HSE gives a neutral vacancy on the tellurium sublattice (site 6 of 8) in ordered Sn0.5Ge0.5Te (Cm) (supercell size: 48 atoms) an average outward displacement of the defect's nearest neighbors of -0.082 Å and a max. displacement of host atoms of 0.792 Å.

GGA-PBEsol gives a neutral vanadium antisite on the tantalum site (next to 1 Hf, 3 Ta and 12 V) in HfTa3V8 (P3m1) (supercell size: 36 atoms) a density of states within about 0.4 eV of the Fermi energy of 1.176 states/eV per atom.

HISS gives a silicon-for-gallium substitution in In3GaAl4P8 (P3m1) (1 out of 4) a calculated ε(lowest unoccupied) − ε(highest occupied) of 0.000 eV.

HSE predicts that LaPS (Pnma) has a calculated E_gap of 0.8 eV.

r²SCAN+SOC gives the (100) surface of PtAg2 (P2/m) (13.8 Å film) (remark: doubtful: it includes the strain energy of another functional's geometry) a surface energy per unit area of 1.1 J/m².

HSE predicts that a neutral tin antisite on the selenium site (next to 1 In and 5 Sn) in InSn3Se4 (P4/mmm) (supercell size: 32 atoms) has a density of states within about 0.4 eV of the Fermi energy of 0.234 states/eV per atom.

mBEEF predicts that RaFAt (P4/nmm) has a conduction-band effective mass of 0.24 m₀.

B1WC gives a neutral vacancy on the fluorine sublattice (site 1 of 3) in BaTiF5 (C2/c) (supercell size: 42 atoms) a calculated largest energy gap near the Fermi level of 4.770 eV, a calculated ε(lowest unoccupied) − ε(highest occupied) of 1.904 eV, a total spin magnetic moment of the cell of 7 Bohr magnetons and a maximum local spin moment of 1.082 Bohr magnetons.